Calculated properties

| formula | symmetry | functional | result |
|---|---|---|---|
| Sn2SbSe3 | Immm | r2SCAN+rVV10 | mean atoms-in-molecules (AIM) charge on Sn 0.88 e; mean atoms-in-molecules (AIM) charge on Sb 0.68 e; mean atoms-in-molecules (AIM) charge on Se -0.81 e |
| CmTaO4 | P2/c | r²SCAN | mean net Bader charge per curium atom 2.20 e; mean atoms-in-molecules (AIM) charge on Ta 2.96 e; mean atoms-in-molecules (AIM) charge on O -1.29 e |
| CoFe(PO4)F | No. 9 | r2SCAN+U | mean atoms-in-molecules (AIM) charge on Co 1.51 e; mean atoms-in-molecules (AIM) charge on Fe 1.55 e; mean atoms-in-molecules (AIM) charge on P 3.89 e; mean atoms-in-molecules (AIM) charge on O -1.53 e; mean atoms-in-molecules (AIM) charge on F -0.80 e |
| TlNiSO4 | No. 11 | r2SCAN+U | mean atoms-in-molecules (AIM) charge on Tl 0.71 e; mean atoms-in-molecules (AIM) charge on Ni 0.86 e; mean atoms-in-molecules (AIM) charge on S 4.07 e; mean atoms-in-molecules (AIM) charge on O -1.41 e |